First-principles data

We ran rev-vdW-DF2 on RhCl(CO)* → RhCl* + CO* over RhSi(011) in the MnP structure type (b < a < c), Si-terminated, carrying 15.2 Si/nm² (periodic surface cell of 1.58 square nanometres) (remark: the barrier may be too high, as the path starts above the reactants' lowest state) and found that its Rh-C distance in the transition state (breaking bond) is 2.60 Å, its magnitude of the transition state's imaginary frequency (rigid slab) is 84 cm-1, its net Bader charge on the adsorbate in the transition state is -1.68 e and its zero-point correction to the forward barrier is -0.04 eV.

When the gas-phase oxidative addition MoHCp(CO)2 + N2H4 → MoH(NH2)2Cp(CO)2 is calculated with ωB97X-D3(BJ), the N-N distance (broken bond, in the product) is 2.71 Å, the N-N Mayer bond order (broken bond, in the product) is 0.00, the Mo-N distance (shorter new bond in the product) is 2.06 Å, the Mo-N Mayer bond order (shorter new bond in the product) is 1.03, the Mo-N distance (longer new bond in the product) is 2.07 Å and the Mo-N Mayer bond order (longer new bond in the product) is 1.01.

When the elementary step CH₃CH₂OH* ⟶ CH₃CH₂O* + H* on a Ru(0001) surface precovered with 2,3-dimethylbutadiene at 1.3 nm⁻² (1.59 nm² cell, dmbd: 2,3-dimethylbutadiene) is calculated with optB88-vdW//rev-vdW-DF2 (remark: not checked against measurements), the reaction energy (each species adsorbed separately) is -0.58 eV.

When an O vacancy with added 2 H near the interface of SiO2 on 4H-SiC(11-20) (0.6 Å into the amorphous SiO2 from interface 1) is calculated with TASK (remark: one site in one model; shallow levels aren't counted; the passivant doesn't stay bonded at the defect; the defect moves or rebonds away from this site), the stable charge with the Fermi level at the VBM of 4H-SiC is 1 e and the stable charge with the Fermi level at the CBM of 4H-SiC is 0.00 e.

When the etch step (*P)2(*PBr)GaBr → the surface without it + GaBr(g) (GaBr leaving; once the site has reacted with 1 Br2) on bare GaP(110) (1.25 nm² cell) is calculated with r²SCAN+rVV10 (remark: a structure isn't fully relaxed; it's only for a move to another site; its electronic state is in doubt; the saddle may be that of another motion), the zero-point correction to the activation barrier is -0.06 eV.

We ran PBEsol ΔSCF on r²SCAN+rVV10 geometries on a C atom (in a molecule with no bond to the surface; bonded to 2 F and 2 C; one of 4 alike) of intact adsorbed octafluorocyclobutane on clean amorphous InGaZnO₄ (coverage 0.86 × 10¹⁴ cm⁻²) (remark: its lab check passed, but had no case like this; one small patch, and a learned potential made the glass) and found that its core-level C 1s binding energy (from the vacuum level of the adsorbate-free surface, calibrated to one measured line) is 296.16 eV.

When COOH on the (211) surface of rhodium precovered with 2.8 CH₂CHCH₂ species per nm² (periodic surface cell of 1.07 square nanometres) is calculated with rev-vdW-DF2, the shortest bond from adsorbate O to surface Rh is 2.25 Å, the shortest bond from adsorbate C to surface Rh is 1.96 Å, the longest O-C bond length within the adsorbate is 1.35 Å and the O-H bond length within the adsorbate is 0.98 Å.

We ran rev-vdW-DF2 on the band of the Si-O stretch of O bonded to C and Si (mixed with the symmetric Si-O stretch of O bonded to two Si; O-C stretch of CH3 bonded to O; 2 modes per cell) at the reacting site after the step O-H* + Si(nPr)(OMe)3 → O-Si(OMe)3* + C3H8 on amorphous SiO2 with 4.1 OH per nm² (1.5 nm² cell) (remark: such values missed their lab check in r2SCAN+rVV10; one small patch, and a learned potential made the glass; the product may have lower forms) and found that its harmonic wavenumber (intensity-weighted mean) is 784 cm-1.